According to r²SCAN, Al at the coincidence interface of Rh(111) with O-terminated α-quartz SiO2(0001) (one solute atom per 0.81 nm², matched at 13:4 surface cells, rotated by 13.9°, SiO2 strained by -1.5% and -1.5%) (remark: this method missed its lab check; an idealized interface, with no sites tried inside the SiO2; a lower, rearranged form isn't counted; the host has moments that may be an artifact; the fracture surfaces are metastable; the bare oxygen-rich face may have a lower form) has a Rice-Wang strengthening energy per solute atom (positive = strengthening, negative = embrittling), solute remaining on the Rh surface of 1.66 eV and a ΔW_sep (solute on the Rh fracture surface) of 0.33 J m-2.

According to r²SCAN, Cl substitution for Si at the (101) TB in MnP-type NiSi (areal solute density 1/1.01 nm⁻²) (remark: not checked against measurements; the fracture surfaces are metastable) has a Δ(2γ_int) per solute atom in the Rice-Wang model, solute at its most stable site on either fracture surface (negative = embrittling) of -3.36 eV, a change in work of separation per unit area (solute at its most stable site on either fracture surface) of -0.53 J m-2 and a fracture-surface segregation energy, lowest over the sites of both surfaces, relative to substitutional solute in bulk NiSi (negative = attractive) of -3.99 eV.

At the RPBE level, P at the Mo(110)/Si-terminated 3C-SiC(111) coincidence interface (one solute per 0.84 nm² of interface, lattice-matched at 6:5 surface cells with a 19.5° twist, mismatch strain of 2.3% and 0.2% taken up by SiC) (remark: the same calculation in r2SCAN missed its lab check; an idealized interface, with no sites tried inside the SiC) shows a Rice-Wang strengthening energy per solute atom (positive = strengthening, negative = embrittling), solute remaining on the Mo surface of -1.24 eV.

According to RPBE, Ru segregant at the Ti-terminated Rh(111)/TiN(111) coincidence interface (one solute per 1.00 nm² of interface, lattice-matched at 16:13 surface cells with a 13.9° twist, mismatch strain of -0.4% and -0.4% taken up by TiN) (remark: the same calculation in r2SCAN missed its lab check; an idealized interface, with no sites tried inside the TiN; the conductor would break within itself first) has a Rice-Wang change in work of separation per solute atom, solute on the TiN fracture surface (negative if embrittling) of -0.06 eV.

According to RPBE, Si segregated at the Σ3 (112)[1-10] symmetric tilt grain boundary in fcc Ir (areal solute density 1/0.72 nm⁻²) (remark: only its sign in r2SCAN was checked against measurements) has a Δ(2γ_int) per solute atom in the Rice-Wang model, solute at its most stable site on either fracture surface (negative = embrittling) of -1.15 eV.

At the rev-vdW-DF2 level, interstitial H at the coincidence interface of tetragonal MoSi2(110) with two sheets of graphene (one solute atom per 0.71 nm², matched at 4:13 surface cells, rotated by 13.9°, graphene strained by 2.1% and 1.8%) (remark: the same calculation in r2SCAN missed its lab check; an idealized interface, with no sites tried inside the graphene) shows a change in work of separation per solute atom (Rice-Wang model, solute left on the graphene surface, negative for embrittlement) of 1.38 eV.

According to RPBE, Mo at the (11-22)[1-100] symmetric tilt grain boundary of hcp Ru (areal solute density 1/0.95 nm⁻²) (remark: only its sign in r2SCAN was checked against measurements) has a Rice-Wang change in work of separation per solute atom, solute left in its as-cleaved position (negative if embrittling) of 0.26 eV.

At the r²SCAN level, the Σ5 (210)[001] symmetric tilt CSL boundary in L1₂ Al3Sc with Al substituted by Cl (areal solute density 1/1.12 nm⁻²) (remark: not checked against measurements) shows a Rice-Wang change in work of separation per solute atom, solute left in its as-cleaved position (negative if embrittling) of -1.95 eV, a change in work of separation per unit area (solute left in its as-cleaved position) of -0.28 J m-2 and an as-cleaved fracture-surface segregation energy relative to substitutional solute in bulk Al3Sc (negative = attractive) of -3.47 eV.

At the GGA-PBEsol level, O_i at the Σ5 (310)[001] STGB of CsCl-type RhAl (areal solute density 1/0.84 nm⁻²) (remark: not checked against measurements) shows a Rice-Wang change in work of separation per solute atom, solute left in its as-cleaved position (negative if embrittling) of -0.47 eV.

At the r²SCAN level, tungsten at the coincidence-lattice interface between the (0001) face of Ru and the (001) face of TiN (one solute per 1.01 nm² of interface, lattice-matched at 16:11 surface cells with a 4.3° twist, mismatch strain of 3.1% and -0.2% taken up by TiN) (remark: this method missed its lab check; an idealized interface, with no sites tried inside the TiN) shows a Rice-Wang change in work of separation per solute atom, solute on the TiN fracture surface (negative if embrittling) of 5.64 eV and a W_sep(segregated) − W_sep(clean) per unit area, solute on the TiN fracture surface of 0.89 J m-2.

At the r²SCAN level, interstitial N at the (211) twin boundary in θ-CuAl2 (areal solute density 1/0.74 nm⁻²) (remark: not checked against measurements) shows a Rice-Wang change in work of separation per solute atom, solute left in its as-cleaved position (negative if embrittling) of 0.34 eV, a change in work of separation per unit area (solute left in its as-cleaved position) of 0.07 J m-2 and a free surface segregation energy of an interstitial solute relative to bulk CuAl2, solute left in place on cleaving (< 0 when bound) of 0.12 eV.

According to r²SCAN, O at the Mo/TaN coincidence phase boundary, (110) plane of Mo against the N-terminated (0001) plane of WC-type TaN (one solute per 1.05 nm² of interface, lattice-matched at 15:14 surface cells with a 0.4° twist, mismatch strain of 1.4% and -0.7% taken up by TaN) (remark: this method missed its lab check; an idealized interface, with no sites tried inside the TaN; the fracture surfaces are metastable; the host has moments that may be an artifact) has a Rice-Wang change in work of separation per solute atom, solute on the TaN fracture surface (negative if embrittling) of -1.00 eV and a W_sep(segregated) − W_sep(clean) per unit area, solute on the TaN fracture surface of -0.15 J m-2.

According to RPBE, tungsten solute at the Σ11[1-10](113) symmetrical tilt grain boundary in face-centered cubic copper (areal solute density 1/0.85 nm⁻²) (remark: only its sign in r2SCAN was checked against measurements) has a Rice-Wang change in work of separation per solute atom, solute left in its as-cleaved position (negative if embrittling) of 1.45 eV.

According to r²SCAN, W at the Σ5 (210)[001] symmetric tilt grain boundary in bcc Mo (one solute atom per 0.89 nm²) (remark: only its sign was checked against measurements) has a Δ(2γ_int) per solute atom in the Rice-Wang model, solute at its most stable site on either fracture surface (negative = embrittling) of 0.01 eV and a change in work of separation per unit area (solute at its most stable site on either fracture surface) of 0.00 J m-2.

At the RPBE level, Ta at the Cu(111)‖3C-SiC(111) coincidence interface, SiC being Si-terminated (one solute per 0.72 nm² of interface, lattice-matched at 13:9 surface cells with a 13.9° twist, mismatch strain of -1.4% and -1.4% taken up by SiC) (remark: the same calculation in r2SCAN missed its lab check; an idealized interface, with no sites tried inside the SiC; the conductor would break within itself first; includes a transfer of charge that parted faces wouldn't have) shows a Rice-Wang change in work of separation per solute atom, solute on the SiC fracture surface (negative if embrittling) of 1.29 eV.

According to r²SCAN, P segregant at the Ti-terminated Ir(111)/TiN(111) coincidence interface (one solute per 1.02 nm² of interface, lattice-matched at 16:13 surface cells with a 13.9° twist, mismatch strain of 0.8% and 0.8% taken up by TiN) (remark: this method missed its lab check; an idealized interface, with no sites tried inside the TiN; the conductor would break within itself first) has a Rice-Wang change in work of separation per solute atom, solute on the TiN fracture surface (negative if embrittling) of -2.41 eV and a W_sep(segregated) − W_sep(clean) per unit area, solute on the TiN fracture surface of -0.38 J m-2.

At the r²SCAN level, Cl occupying an interfacial Si site in the coincidence-matched Si-terminated CoSi2(111)/Ti(0001) heterostructure (1 solute per 0.86 nm², 7:12 surface unit cell match, twist angle 10.9°, Ti strain -2.2% and -2.2%) (remark: this method missed its lab check; an idealized interface, with no sites tried inside the Ti; the partner has distorted; the fracture surfaces are metastable; the host has moments that may be an artifact; the interface was relaxed in a higher electronic state; the conductor would break within itself first) shows a Rice-Wang change in work of separation per solute atom, solute on the CoSi2 fracture surface (negative if embrittling) of -1.32 eV and a W_sep(segregated) − W_sep(clean) per unit area, solute on the CoSi2 fracture surface of -0.25 J m-2.

At the GGA-PBEsol level, Al-site Cl at the [1-10] symmetric tilt Σ3 (112) grain boundary in CsCl-type NiAl (areal solute density 1/0.80 nm⁻²) (remark: not checked against measurements) shows a Δ(2γ_int) per solute atom in the Rice-Wang model, solute at its most stable site on either fracture surface (negative = embrittling) of -4.05 eV.

At the r²SCAN level, B at the coincidence interface of Ru(0001) with β-Si3N4(0001) (one solute atom per 1.58 nm², matched at 25:3 surface cells, rotated by 30°, Si3N4 strained by 2.6% and 2.6%) (remark: this method missed its lab check; an idealized interface, with no sites tried inside the Si3N4; includes a transfer of charge that parted faces wouldn't have) shows a Rice-Wang change in work of separation per solute atom, solute on the Si3N4 fracture surface (negative if embrittling) of 1.19 eV and a W_sep(segregated) − W_sep(clean) per unit area, solute on the Si3N4 fracture surface of 0.12 J m-2.

According to r²SCAN, interstitial boron at the coincidence-lattice interface between Si-terminated CoSi2(111) and Si-terminated 3C-SiC(111) (one solute per 1.10 nm² of interface, lattice-matched at 9:13 surface cells with a 13.9° twist, mismatch strain of 1.5% and 1.5% taken up by SiC) (remark: this method missed its lab check; an idealized interface, with no sites tried inside the SiC; includes a transfer of charge that parted faces wouldn't have) has a Rice-Wang change in work of separation per solute atom, solute on the SiC fracture surface (negative if embrittling) of 0.02 eV and a W_sep(segregated) − W_sep(clean) per unit area, solute on the SiC fracture surface of 0.00 J m-2.

According to r²SCAN, Mn at the Cu(111)/W(110) coincidence interface (1 solute per 1.11 nm², 10:8 surface unit cell match, twist angle 5.3°, W strain -0.3% and -2.3%) (remark: this method missed its lab check; an idealized interface, with no sites tried inside the W; the conductor would break within itself first) has a Rice-Wang strengthening energy per solute atom (positive = strengthening, negative = embrittling), solute remaining on the Cu surface of 0.01 eV and a ΔW_sep (solute on the Cu fracture surface) of 0.00 J m-2.

According to GGA-PBEsol, S substituting for W at the (211) twin boundary in C11b WSi2 (one solute atom per 0.85 nm²) (remark: not checked against measurements) has a Δ(2γ_int) per solute atom in the Rice-Wang model, solute at its most stable site on either fracture surface (negative = embrittling) of -3.01 eV.

According to GGA-PBEsol, Co at the coincidence interface of Mo(110) with β-Si3N4(0001) (one solute atom per 1.05 nm², matched at 15:2 surface cells, rotated by 19.5°, Si3N4 strained by 3.6% and 1.5%) (remark: the same calculation in r2SCAN missed its lab check; an idealized interface, with no sites tried inside the Si3N4; includes a transfer of charge that parted faces wouldn't have) has a Rice-Wang change in work of separation per solute atom, solute on the Si3N4 fracture surface (negative if embrittling) of 1.04 eV.

At the GGA-PBEsol level, Ta at the coincidence interface of Ru(0001) with Al-terminated α-Al2O3(0001) (one solute atom per 0.76 nm², matched at 3:1 surface cells, rotated by 30°, Al2O3 strained by -1.6% and -1.6%) (remark: the same calculation in r2SCAN missed its lab check; an idealized interface, with no sites tried inside the Al2O3; the cell's two interfaces act on each other across the thin layer; a lower structure may exist; a lower, rearranged form isn't counted) shows a Rice-Wang strengthening energy per solute atom (positive = strengthening, negative = embrittling), solute remaining on the Ru surface of 0.04 eV.

At the r²SCAN level, S substituting for Ni at the metastable form of the coincidence interface of Si-terminated NiSi2(111) with O-terminated α-quartz SiO2(0001) (one solute per 0.88 nm² of interface, lattice-matched at 7:4 surface cells with a 19.1° twist, mismatch strain of 2.4% and 2.4% taken up by SiO2) (remark: this method missed its lab check; an idealized interface, with no sites tried inside the SiO2; the partner has distorted; the clean interface may be only metastable; the fracture surfaces are metastable; the conductor would break within itself first; the bare oxygen-rich face may have a lower form) shows a Rice-Wang change in work of separation per solute atom, solute on the NiSi2 fracture surface (negative if embrittling) of -1.68 eV and a W_sep(segregated) − W_sep(clean) per unit area, solute on the NiSi2 fracture surface of -0.31 J m-2.

At the r2SCAN+rVV10 level, S-doped Cu(111)/bilayer graphene coincidence interface (one solute per 0.66 nm² of interface, 12:13 surface-cell match, rotation angle 16.1°, graphene under -1.5% and -1.5% in-plane strain) (remark: the same calculation in r2SCAN missed its lab check; an idealized interface, with no sites tried inside the graphene) shows a Rice-Wang strengthening energy per solute atom (positive = strengthening, negative = embrittling), solute remaining on the Cu surface of -0.66 eV and a ΔW_sep (solute on the Cu fracture surface) of -0.16 J m-2.

According to r²SCAN, interstitial O at the coincidence interface of C54 TiSi2(001) with Si-terminated 3C-SiC(111) (one solute atom per 0.59 nm², matched at 3:7 surface cells, rotated by 10.7°, SiC strained by 1.6% and 1%, with a the shortest axis and c the longest) (remark: this method missed its lab check; an idealized interface, with no sites tried inside the SiC; includes a transfer of charge that parted faces wouldn't have) has a Rice-Wang change in work of separation per solute atom, solute on the SiC fracture surface (negative if embrittling) of -0.20 eV and a W_sep(segregated) − W_sep(clean) per unit area, solute on the SiC fracture surface of -0.05 J m-2.

At the GGA-PBEsol level, W (bcc) sigma-5 (210)[001] symmetric tilt boundary containing Mo (areal solute density 1/0.90 nm⁻²) (remark: only its sign in r2SCAN was checked against measurements) shows a Δ(2γ_int) per solute atom in the Rice-Wang model, solute at its most stable site on either fracture surface (negative = embrittling) of -0.27 eV.

At the GGA-PBEsol level, F in an interstitial site at the Al3Sc(111)–Ru(0001) coincidence boundary (1 solute per 0.87 nm², 3:13 surface unit cell match, twist angle 16.1°, Ru strain 2.7% and 2.7%) (remark: the same calculation in r2SCAN missed its lab check; an idealized interface, with no sites tried inside the Ru; the conductor would break within itself first) shows a Rice-Wang change in work of separation per solute atom, solute on the Al3Sc fracture surface (negative if embrittling) of -1.64 eV.

According to r²SCAN, interstitial boron at the (114)/[1-10] symmetric tilt boundary in MoSi2 (C11b structure) (areal solute density 1/0.81 nm⁻²) (remark: not checked against measurements; the host has moments that may be an artifact; the fracture surfaces are metastable) has a Rice-Wang change in work of separation per solute atom, solute left in its as-cleaved position (negative if embrittling) of -0.44 eV, a change in work of separation per unit area (solute left in its as-cleaved position) of -0.09 J m-2 and a free surface segregation energy of an interstitial solute relative to bulk MoSi2, solute left in place on cleaving (< 0 when bound) of -2.19 eV.

At the r²SCAN level, F at the Rh/TaN coincidence phase boundary, (111) plane of Rh against the Ta-terminated (0001) plane of WC-type TaN (one solute per 1.00 nm² of interface, lattice-matched at 16:13 surface cells with a 13.9° twist, mismatch strain of 1.5% and 1.5% taken up by TaN) (remark: this method missed its lab check; an idealized interface, with no sites tried inside the TaN; the host has moments that may be an artifact; the conductor would break within itself first) shows a Rice-Wang strengthening energy per solute atom (positive = strengthening, negative = embrittling), solute remaining on the Rh surface of -0.78 eV and a ΔW_sep (solute on the Rh fracture surface) of -0.12 J m-2.

At the GGA-PBEsol level, Co at the Rh(111)/β-Si3N4(0001) coincidence interface (one solute per 1.56 nm² of interface, lattice-matched at 25:3 surface cells with a 30° twist, mismatch strain of 2% and 2% taken up by Si3N4) (remark: the same calculation in r2SCAN missed its lab check; an idealized interface, with no sites tried inside the Si3N4; includes a transfer of charge that parted faces wouldn't have) shows a Rice-Wang change in work of separation per solute atom, solute on the Si3N4 fracture surface (negative if embrittling) of 0.85 eV.